DFT results

At the HSEsol+SOC level, MgZn4S4Te (R3m) (on the lattice of CdZn4S4Te) shows a calculated bandgap energy of 0.74 eV.